DFT results

When InB4Sb5 (space group Imm2, #44) is calculated with PET-OMat-S (machine-learned potential), the lowest zone-centre optic mode frequency (negative when imaginary) is 44.63 cm-1.
When InCuAg (space group I4/mmm, #139) is calculated with LDA, the lowest zone-centre optic mode frequency (negative when imaginary) is 64.14 cm-1.
When Al4PAs3 (space group Amm2, #38) is calculated with GFN1-xTB (tight binding), the lowest zone-centre optic mode frequency (negative when imaginary) is 48.27 cm-1.
We ran PET-OMat-S (machine-learned potential) on Ir2Ge3 (space group C2/c, #15) and found that its lowest zone-centre optic mode frequency (negative when imaginary) is 79.87 cm-1.
We ran PET-OMat-S (machine-learned potential) on GaAuSr2 (space group R3m, #160) and found that its lowest zone-centre optic mode frequency (negative when imaginary) is 69.15 cm-1.
When Ni3CaSi2 (space group P6/mmm, #191) is calculated with PET-OMat-S (machine-learned potential), the lowest zone-centre optic mode frequency (negative when imaginary) is 96.86 cm-1.
When Bi2AsTe (space group R-3m) is calculated with PBEsol, the lowest zone-centre optic mode frequency (negative when imaginary) is 53.77 cm-1.
We ran MACE-MPA-0 (machine-learned potential) on Cu4Ru5Nb3 (space group Pmmm, #47) and found that its lowest zone-centre optic mode frequency (negative when imaginary) is 89.42 cm-1.
We ran r2SCAN on MnCuSrGe2 (space group I-4m2, #119) and found that its lowest zone-centre optic mode frequency (negative when imaginary) is 75.24 cm-1.
We ran rVV10 on FeRh4ZnIn2 (space group P4/mmm) and found that its lowest zone-centre optic mode frequency (negative when imaginary) is 78.52 cm-1.
We ran SevenNet-l3i5 (machine-learned potential) on Ir3CoLa2B4C2 (space group C222, #21) and found that its lowest zone-centre optic mode frequency (negative when imaginary) is 72.17 cm-1.
We ran PET-OMat-S (machine-learned potential) on PbCo3 (space group Cmcm, #63) and found that its lowest zone-centre optic mode frequency (negative when imaginary) is 54.96 cm-1.